Calculated properties

Sc3N2 (space group P-3m1) / r2SCAN / electron count per formula unit in the interstitial region: 0.68